Simulation summary

When a (101)-oriented surface of Ni3Pt (I4/mmm) (top layer a half-occupied layer of Ni, then Ni and Pt) is calculated with r²SCAN, the vacuum work function is 4.49 eV.